DFT results

- SnLaO (space group P4/nmm, No. 129): r2SCAN interband ε<sub>2</sub> at 0.5 eV 5.6, interband ε<sub>2</sub> at 0.75 eV 6.0, interband ε<sub>2</sub> at 1 eV 4.9, interband ε<sub>2</sub> at 1.25 eV 12, interband ε<sub>2</sub> at 1.5 eV 23, interband ε<sub>2</sub> at 2 eV 6.9
- Zn<sub>5</sub>AuNi<sub>6</sub> (space group P2/m, No. 10): r2SCAN per-atom electron population of the occupied Ni(3d) states 9.1, occupied Ni 3d band centre relative to E<sub>F</sub> -1.58 eV, per-atom electron population of the occupied Au(5d) states 9.7, occupied Au 5d band centre relative to E<sub>F</sub> -5.26 eV, per-atom electron population of the occupied Zn(3d) states 10, occupied Zn 3d band centre relative to E<sub>F</sub> -7.37 eV
- V3CrCo12 (space group P4/mmm): r2SCAN plasma frequency 3.59 eV, square root of the mean-square Fermi velocity 2.86 ×10⁵ m/s, ρλ 12.8 ×10⁻¹⁶ Ω m², ħω_p,min 3.39 eV, max. plasma freq. 3.68 eV, resistivity × MFP along the best axis 11.7 ×10⁻¹⁶ Ω m²
- Ca<sub>8</sub>B<sub>3</sub>N<sub>8</sub> (space group C2/m, No. 12): r2SCAN net magnetic moment μ 0.05 Bohr magnetons per atom
- antiperovskite InLa<sub>3</sub>C: r2SCAN interband ε<sub>2</sub> at 3 eV 8.7, interband ε<sub>2</sub> at 5 eV 7.8
- CoSr<sub>2</sub>H<sub>5</sub> (space group I4mm, No. 107): r2SCAN energy above the convex hull 38 meV/atom, cohesive energy 3.03 eV/atom, D<sub>calc</sub> 3.88 g cm⁻³
- CdMgTe<sub>2</sub> (space group I-42d, No. 122): r2SCAN r2SCAN gap without SOC 2.17 eV
- TaTiGeC (space group P-6m2, No. 187): r2SCAN interband ε<sub>2</sub> at 0.5 eV 47, interband ε<sub>2</sub> at 0.75 eV 32, interband ε<sub>2</sub> at 1 eV 32, interband ε<sub>2</sub> at 1.25 eV 30, interband ε<sub>2</sub> at 1.5 eV 22, interband ε<sub>2</sub> at 2 eV 15
- BiY<sub>2</sub>Cs<sub>3</sub>Se<sub>6</sub> (space group C2/m, No. 12): r2SCAN with spin–orbit coupling r2SCAN-calculated gap including spin-orbit effects 2.28 eV
- InPt<sub>2</sub>Mg<sub>2</sub> (space group C2/c, No. 15): r2SCAN width of the hyperbolic region 0.00 eV, interband ε<sub>2</sub> averaged over 800–2500 nm 42
- Zn<sub>3</sub>AuIr<sub>2</sub>Y<sub>3</sub> (space group P-62m, No. 189): r2SCAN G 39.3 GPa, elastic modulus 105 GPa, Poisson's ratio ν 0.34, D<sub>calc</sub> 9.93 g cm⁻³, bulk modulus under hydrostatic loading 109 GPa, universal elastic anisotropy index 0.21
- LaRb<sub>3</sub>Te<sub>2</sub>O<sub>9</sub> (space group P6<sub>3</sub>/mmc, No. 194): r2SCAN per-atom electron population of the occupied Rb(4p) states 6.0, centroid of the occupied Rb 4p PDOS (E<sub>VBM</sub> = 0) -8.81 eV, per-atom electron population of the occupied La(5d) states 1.2, centroid of the occupied La 5d PDOS (E<sub>VBM</sub> = 0) -2.82 eV, per-atom electron population of the occupied La(4f) states 0.2, centroid of the occupied La 4f PDOS (E<sub>VBM</sub> = 0) -1.79 eV